Simulation summary

* Ca8Pt2In (C2/m): r²SCAN mean Bader basin volume (Ca) 18.8 Å³, mean Bader basin volume (Pt) 59.1 Å³, mean Bader basin volume (In) 70.8 Å³
* AgMg3Cl8 (#12): r2SCAN+rVV10 mean Bader basin volume (Ag) 16.2 Å³, mean Bader basin volume (Mg) 5.5 Å³, mean Bader basin volume (Cl) 29.6 Å³
* CaYIn2 (#225): r²SCAN mean Bader basin volume (Ca) 14.8 Å³, mean Bader basin volume (Y) 19.3 Å³, mean Bader basin volume (In) 37.5 Å³
* TiPt7Si2 (#139): r²SCAN mean Bader basin volume (Ti) 8.9 Å³, mean Bader basin volume (Pt) 18.4 Å³, mean Bader basin volume (Si) 7.5 Å³
* TaFe (R-3m): r²SCAN mean Bader basin volume (Ta) 16.0 Å³, mean Bader basin volume (Fe) 13.1 Å³
* Ba3Rh2 (#148): r²SCAN mean Bader basin volume (Ba) 31.6 Å³, mean Bader basin volume (Rh) 33.7 Å³
* Ba2Au (#61): r²SCAN mean Bader basin volume (Ba) 39.9 Å³, mean Bader basin volume (Au) 53.1 Å³
* Sr2Cu5Si3 (#72): r²SCAN mean Bader basin volume (Sr) 17.2 Å³, mean Bader basin volume (Cu) 16.1 Å³, mean Bader basin volume (Si) 19.3 Å³
* Mg4Rh7Sb6 (#229): r²SCAN mean Bader basin volume (Mg) 6.2 Å³, mean Bader basin volume (Rh) 20.5 Å³, mean Bader basin volume (Sb) 23.2 Å³
* Li2CeThTe4 (#10): r2SCAN+rVV10 mean Bader basin volume (Li) 4.3 Å³, mean Bader basin volume (Ce) 22.9 Å³, mean Bader basin volume (Th) 25.0 Å³, mean Bader basin volume (Te) 45.7 Å³
* Ag3Au2Zn3 (Pmmm): r²SCAN mean Bader basin volume (Ag) 16.7 Å³, mean Bader basin volume (Au) 20.4 Å³, mean Bader basin volume (Zn) 12.5 Å³
* Fe3Al2Si3O12 (Cc): r2SCAN+U mean Bader basin volume (Fe) 9.6 Å³, mean Bader basin volume (Al) 3.1 Å³, mean Bader basin volume (Si) 2.8 Å³, mean Bader basin volume (O) 12.4 Å³
* Pd8Ga (I4/mmm): r²SCAN mean Bader basin volume (Pd) 15.4 Å³, mean Bader basin volume (Ga) 10.9 Å³
* BaMg2Cl6 (P-31m): r2SCAN+rVV10 mean Bader basin volume (Ba) 27.9 Å³, mean Bader basin volume (Mg) 5.5 Å³, mean Bader basin volume (Cl) 33.3 Å³
* SrAu2As4 (#70): r2SCAN+rVV10 mean Bader basin volume (Sr) 20.2 Å³, mean Bader basin volume (Au) 28.9 Å³, mean Bader basin volume (As) 23.0 Å³
* Nb2CrMn5B2 (P4/mbm): r²SCAN mean Bader basin volume (Nb) 13.5 Å³, mean Bader basin volume (Cr) 12.3 Å³, mean Bader basin volume (Mn) 11.7 Å³, mean Bader basin volume (B) 9.8 Å³